amorphous SiO2 functionalized with Si-CH3 at 4.1 groups per nm², etch step (*O)3Si(CH3) + HF(g) + NH3(g) → (*O)2SiF(CH3) + *OH + NH3(g) (HF breaking the Si-O back bond, with NH3 as the proton's relay), at the Si that starts bonded to O at 1.62, O at 1.64, O at 1.67 and C at 1.85 Å, whose 1.62 Å bond breaks, 1.45 nm² cell / RPBE//r2SCAN+rVV10 (remark: not checked against measurements; a better way to the gas may need less; may include the release of crowding strain; one patch of a glass that a learned potential made; one site of one small amorphous model) / energy required to desorb the volatile reaction product: 0.10 eV